We ran DD-PBE0 on HSE06 geometries on the N_O–La_Zr pair in monoclinic zirconia (charge -1, spin 1/2, on the O site with 4 Zr at a mean 2.21 Å, about C1 symmetry, nucleus: N with 3 Zr at 2.19 to 2.28 Å and 1 La at 2.44 Å, part of the defect and with the most spin) (remark: this charge is never the stable one) and found that its ¹⁴N Fermi contact hyperfine constant is 17.3 MHz, its axial part b of the ¹⁴N hyperfine interaction (A∥ = a_iso + 2b) is 36.4 MHz, its ¹⁴N nuclear quadrupole coupling constant is 5.71 MHz and its Voronoi atomic spin population ρ is 0.810 electrons.

We ran DD-PBE0 on HSE06 geometries on the C_i–Al_C pair in carbon (C) (Fd-3m, #227) (charge -2, spin 1/2, about Cs symmetry, nucleus: C with 3 C at 1.32 to 1.44 Å and 1 Al at 2.04 Å, part of the defect, 1.32 Å from the atom with the most spin) and found that its A_iso(¹³C) is -23.8 MHz, its dipolar part of the ¹³C hyperfine interaction, (A∥ − A_iso)/2 is -2.19 MHz and its Voronoi atomic spin population ρ is 0.002 electrons.

When the reaction La-O + CH3OH → La-OCH3 + H-O of one molecule with one La-O bond in amorphous La2O3 (at one 2.37 Å bond picked for a low transition state, with the attacked La bonded to 5 O, and the leaving O to 4 La at angles of 103°, 112° and 139° to the bond) is calculated with r²SCAN+rVV10 (remark: a learned potential made the glass; other bonds change too; the molecule falls apart with no barrier; the attacked bond doesn't fully break), the reaction-energy zero-point correction ΔZPE (free gas and pristine glass as reference) is 0.04 eV.

When layered hexagonal (held flat) AlN with Zn on 4.17% of the cation sites and Sn on 4.17% of the cation sites (stress-free, one quasi-random Al44Zn2Sn2N48 cell) is calculated with r²SCAN+rVV10, the Bader charge of Al (average) is 2.53 e, the Bader charge of Zn (average) is 1.16 e, the Bader charge of Sn (average) is 2.20 e and the Bader charge of N (average) is -2.46 e.

When an O vacancy decorated with H and F near the interface of amorphous Al2O3 on amorphous SiO2 (0.6 Å into the a-Al2O3 from interface 1) is calculated with HISS (remark: one site in one model; a lower structure may be missing; includes a wider rearrangement of the stack; not checked against measurements), the ΔE_pass vs. gas-phase H2 and F2 molecules, negative if exothermic, E_F at the mid-gap of a-Al2O3 is -5.87 eV and the defect passivation reaction energy with HF, exothermic negative, E_F at midgap of amorphous Al2O3 is -2.83 eV.

When the aqueous cleavage of the Si-N bond of Si(OH)F2-NHSiH3 (a cluster model of silicon nitride) by HF with HCl (3 further explicit waters, etchant at 1 mol/L, its parts already together, associative path) is calculated with PBE0-D3(BJ)/SMD//B3LYP-D4 (remark: this method missed its lab check; ωB97M-V's Si-N barriers are far below those from measured etch rates), the Δ‡G at 25 °C (greatest increase from the reactants or any preceding local minimum) is 47.5 kJ mol⁻¹ and the log₁₀(k_TST/s⁻¹) per bond (25 °C, [preassociated etchant] = 1 M) is 4.5.

We ran r2SCAN on vanadium (V, which isn't a vacancy) on Al's site in α-Al2O3 (R-3c) (net spin 0 μB at charge +2 and 1 μB at charge +1) (remark: this method missed its lab check) and found that its (2+/1+) level relative to the valence band maximum is 1.12 eV and its (2+/1+) level's depth below the conduction band minimum is 6.03 eV.

When the reaction Ca-O + H2 → Ca-H + H-O of one molecule with one Ca-O bond in CaMgSi2O6 glass (typical Ca–O bond of 2.47 Å, with 5 O around the attacked Ca and 1 Si, 2 Mg and 1 Ca on the leaving O, at angles of 92°, 97° and 117° to the bond) is calculated with transition-state theory on r²SCAN+rVV10 (remark: not checked against measurements; a learned potential made the glass; other bonds change too; the search is unsure in glasses with a metal; rough, as the saddle's unstable mode wasn't resolved; no tunnelling or back reaction), the log₁₀ k (k in s⁻¹, from the reactant complex, 400 °C) is -8.6 and the log₁₀ k (k in s⁻¹, from the reactant complex, 900 °C) is 0.1.

We ran r²SCAN with half a core hole on an O atom (neighbours Zn at 1.89 Å (which has 3 O), Zn at 1.99 Å (5 O), Zn at 2.00 Å (4 O), In at 2.23 Å (5 O)) in amorphous indium gallium zinc oxide with an atomic ratio of In:Ga:Zn = 1:3:6 (quenched sample no. 5, free of defects, convolved with a 1 eV broadening function, energies calibrated on the observed peak of ZnO) (remark: not checked against measurements; a learned potential made the glass) and found that its O K-edge σ_abs at peak 1 of 3 is 0.73 Mb, its oxygen K-edge photoabsorption cross section at peak 2 of 3 is 1.00 Mb and its oxygen K-edge X-ray absorption cross section at peak 3 of 3 is 1.04 Mb.

We ran r2SCAN on monoclinic ZrO2, space group P21/c, doped with neodymium (6.25% of cation sites) and containing 1.56% compensating oxygen vacancies (on a (001) polar-phase template at +2% epitaxial strain, in its own energetically favored orientation, one Zr30Nd2O63 quasirandom configuration) (remark: not checked against measurements) and found that its total energy difference with respect to the Pca2_1 ferroelectric film is -55.7 meV per formula unit.

We ran HSE06 on the Mg_Si–Be_Si pair in 4H-silicon carbide (P63mc, #186) (4H polytype, charge -1, spin 1/2, on the hexagonal site of Si and the hexagonal site of Si, about C1 symmetry, nucleus: C with 3 Si at 1.83 to 1.85 Å and 1 Mg at 2.12 Å, 3.38 Å from the atom with the most spin) (remark: may be spin-contaminated) and found that its A_iso(¹³C) is 22.1 MHz, its dipolar part of the ¹³C hyperfine interaction, (A∥ − A_iso)/2 is 14.0 MHz, its Voronoi atomic spin population ρ is 0.142 electrons, its N_s↑ − N_s↓ in the atom's PAW sphere is 0.006 electrons and its p-projected spin magnetization within the atom's PAW sphere is 0.081 electrons.

We ran RPBE on rescaled r²SCAN geometries on a single Ar atom inserted into amorphous TiSi (single periodic cell, energetically preferred site, surrounded by Ti at 2.50 Å, Ti at 2.67 Å, Si at 3.13 Å, static energies without ZPE) (remark: not checked against measurements; a site's energy may be too low, if the glass itself settled; a most stable site has a host atom moved to another place, and a lower one may have been missed; a learned potential made the glass) and found that its solution energy at the most stable site per atom, from Ar gas is 4.43 eV.

We ran LDA on Hf0.5Zr0.5O2 in the polar orthorhombic Pca2_1 structure with Se substituted on 6.25% of the anion sites (no applied stress, one SQS realization with cell contents Hf16Zr16O60Se4) (remark: not checked against measurements) and found that its Hill bulk modulus, B_H is 204 GPa and its isotropic aggregate shear modulus, (G_V + G_R)/2 is 80 GPa.

When an O atom (bonded to 2 O) of intact adsorbed O3 on beta-Si3N4 (10-10) (clean surface) (coverage 0.76 × 10¹⁴ cm⁻²) is calculated with HSE06 ΔSCF on r²SCAN+rVV10 geometries (remark: its lab check passed, but had no case like this; a bond of the surface opens; less sure, as electrons probably drifted into a level that the hole pulls down), the O 1s core ionization energy (relative to the vacuum level of the surface with no adsorbate, calibrated using one experimental peak) is 540.52 eV.

We ran G0W0@ωB97X-D3(BJ)//ωB97X-D3(BJ) on gaseous SnMe2(SiH3) (name: dimethyl(silyl)tin) (remark: not checked against measurements) and found that its binding energy of occupied level 1, counted from the highest, with levels of like energy grouped is 7.5 eV, its binding energy of occupied level 2, counted from the highest, with levels of like energy grouped is 9.6 eV, its binding energy of occupied level 3, counted from the highest, with levels of like energy grouped is 9.9 eV, its binding energy of occupied level 4, counted from the highest, with levels of like energy grouped is 10.1 eV, its binding energy of occupied level 5, counted from the highest, with levels of like energy grouped is 10.3 eV and its binding energy of occupied level 6, counted from the highest, with levels of like energy grouped is 12.5 eV.

We ran HSE06 on a Tc_Mg center in magnesium oxide (MgO) (charge 0, spin 1/2, about D4h symmetry, nucleus: Tc with 6 O at 2.15 to 2.21 Å, part of the defect and with the most spin) (remark: not checked against measurements) and found that its ⁹⁹Tc nuclear quadrupole coupling constant (NQCC), eQV_zz/h is 45.9 MHz and its asymmetry parameter η is 0.00.

We ran DD-PBE0 on the F dopant at the O site of amorphous Ga-Zn-O with cation ratio Ga:Zn = 2:1 (at an O site with original bond lengths of 1.82 and 1.95 Å (Ga–O) and 1.98 Å (Zn–O)) (remark: a learned potential made the glass; not checked against measurements; one site in one model) and found that its O-vacancy filling reaction energy vs. ½F2 (q_empty = 0, q_filled = +1, E_F at CBM, favorable below zero) is -3.46 eV and its O-vacancy filling reaction energy vs. ½F2 (q_empty = +2, q_filled = +1, E_F at CBM, favorable below zero) is -5.33 eV.

We ran HSE06-D3(BJ)//r²SCAN+rVV10 on the reaction O-GaEt2* + O3 → O-GaEt(CH2CH2-OOOH)* (oxidant's insertion; following O-H* + GaEt3 → O-GaEt2* + C2H6; the grafted Ga is bonded to one O and one OH of the surface) on α-cristobalite SiO2(101) with 4.9 single Si-OH groups per nm² (slab model with a 1.63 nm² lateral cell) (remark: not checked against measurements; a higher saddle may lie on the way; a lower path may exist; one determinant describes ozone poorly) and found that its transition state energy with respect to the isolated reactants is 0.07 eV and its barrier for the reverse reaction is 2.34 eV.

When MoH2Cp2 adsorbed on Mo(110) is calculated with detailed balance with unit sticking on RPBE//rev-vdW-DF2 (remark: the same calculation in rev-vdW-DF2 missed its lab check on binding energies; an adsorbate's ring lies on the surface, and has nearly left its metal; some starts fell apart, so it may be short-lived), the log10(k_d/s⁻¹) for desorption at 200 °C is -8.3, the log10(k_d/s⁻¹) for desorption at 300 °C is -3.8 and the log10(k_d/s⁻¹) for desorption at 400 °C is -0.7.

We ran r²SCAN+rVV10 on the ligand transfer F* + Zn(acac)2 → acac* + ZnF(acac), which hands acac to the added Al atom (originally bonded to 5 F) on α-AlF3(01-12) with an added AlF3 monomer (periodic surface cell, 1.92 nm² in area) (remark: the saddle covers only part of the step) and found that its interatomic O-Al distance in the activated complex (bond made by the reaction) is 2.49 angstrom, its interatomic Zn-F distance in the activated complex (bond made by the reaction) is 2.82 angstrom, its Zn-O distance at the transition state, a bond that the reaction breaks, shorter of two is 1.93 angstrom, its r‡(Zn-O), longer of two cleaved bonds is 1.98 angstrom, its F-Al separation at the saddle point (bond broken in the reaction) is 1.64 angstrom and its lower bound on the imaginary frequency of the first-order saddle point is 63 cm^-1.

We ran r²SCAN+rVV10 on a 6-atom Mn cluster on bare TaC(100) (unreacted with the surface) (remark: this method missed its lab check) and found that its energy change on going from the flat-lying to the heaped or upright form is 0.32 eV.

We ran PBEsol on rescaled r²SCAN geometries on a B_i center in niobium disilicide (NbSi2) (P6222, #180) (B at the most stable site, with 4 Si and 4 Nb neighbors, relative to α-rhombohedral boron) (remark: not checked against measurements) and found that its heat of solution without zero-point correction is 0.97 eV.

When the gas-phase reaction Al(CH3CH(CH3)O)(CH3)2 + Si(NH2)(OSiH3)3 → Al(NHSi(OSiH3)3)(CH3)2 + CH3CH(CH3)OH (second reactant: a molecular model of an amino group on oxide; surface modeled: silicon oxynitride) is calculated with ωB97X-D3(BJ) (remark: the new group bends back onto the metal, which a surface may not allow), the Mayer bond order of the new Al-N bond in the first product is 0.82.

When Zn on Ga's site next to a vacancy of Ga in InGaZnO4 (P2/m) (with its cations ordered, net spin 3 μB at charge +1 and 2 μB at charge 0, in a metastable form at charge +1) is calculated with HSE06 (remark: the same atoms are lower as another defect), the mass-weighted atomic displacement between the relaxed +1 and 0 charge states is 2.77 amu^½ Å and the ΔR_max between charge states +1 and 0 is 0.19 angstrom.

When a single adatom of Mg at a step of type A (square microfacet) on Pt(111) is calculated with PBEsol, the step-foot site energy referenced to the terrace is -0.952 eV.

We ran PBEsol + Landauer transport on Ta at the Σ3 (112)[1-10] symmetric tilt grain boundary (coherent twin) in bcc W (substituting for W, 2.71 solute atoms per nm²) (remark: the same calculation in r2SCAN missed its lab check on pure metals' clean boundaries; the solute hardly binds there; the solute's site lies off the boundary plane; may not be converged) and found that its RA_doped − RA_clean is 0.061 fΩ m², its areal resistance is 1.02 fΩ m², its average probability of electron reflection is 48.6 % and its Landauer conductance per unit area is 0.4739 ×10¹⁵ S/m².

When Zr at the Mo(110)/TiN(111) coincidence interface with Ti-terminated TiN (substituting on the most compressed Mo site, one solute atom per 0.98 nm², matched at 14:13 surface cells, rotated by 0.8°, TiN strained by 0.2% and -2.7%) is calculated with r2SCAN (remark: not checked against measurements; an idealized interface, with no sites tried inside the TiN), the segregation energy relative to a substitutional site in bulk Mo (negative = favorable segregation) is 0.15 eV.

We ran HSE06 on r²SCAN+rVV10 geometries on zinc blende Al0.75Sc0.25N with Mg on 2.08% of the cation sites and Hf on 2.08% of the cation sites (stress-free, one quasi-random Al34Sc12HfMgN48 cell) (remark: not checked against measurements) and found that its valence band edge relative to the wurtzite VBM, with levels aligned at the anions is 0.04 eV and its ΔE_c relative to wurtzite (anion-aligned) is -0.95 eV.

We ran PBEsol on HSE06 geometries on the F_O–Al_Hf pair in HZO (HfZrO4) (Pc, #7) (polar orthorhombic phase, Hf and Zr in alternate (001) planes, charge -1, spin 1/2, on the O site with 2 Hf and 1 Zr at a mean 2.11 Å, about C1 symmetry, nucleus: Zr with 6 O at 2.05 to 2.25 Å and 1 F at 2.56 Å, with the most spin) (remark: hardly checked against measurements for such a metal; the orbital term is left out, and may be large; the isotropic part lacks core polarization) and found that its b(⁹¹Zr) (axial hf coupling, A∥ = a + 2b) is -14.0 MHz.

When polar orthorhombic (Pca21) ZrO2 with Y on 6.25% of the cation sites and W on 3.12% of the cation sites (stress-free, one quasi-random Zr29Y2WO64 cell, uniform polarization reversal through the tetragonal structure) is calculated with LDA (remark: the same calculation in r2SCAN+rVV10 missed its lab check; real films switch at far lower fields), the intrinsic switching field from the maximum slope of the energy path, forward is 13.3 MV/cm and the E_c (intrinsic, max. path slope, backward) is 11.2 MV/cm.

We ran r²SCAN+rVV10 on a free-standing (111) film of 6 cation layers cut from polar orthorhombic (Pca21) HfO2 (polar axis c, with 1 × (OH⁻ added on the positive face and H⁺ added on the negative face), doped with 1 La for Hf and 1 interstitial H per 45 Å² cell, dopants in the outermost cation layer at the polarization's positive face) (remark: this method missed its lab check; includes a lasting rearrangement of the host) and found that its ΔE_seg referenced to the film's central layers (negative if exothermic) is -2.850 eV per La.

When N2 adsorbate on a clean In0.5Ga0.5As(110) substrate (adsorbed as the whole molecule, 0.69 per square nanometre) is calculated with ωB97M-V//r²SCAN+rVV10 (remark: the same calculation in r2SCAN+rVV10 missed its lab check; the alloy is an ordered stand-in), the E_ad (negative values indicate attraction to the surface) is -0.22 eV.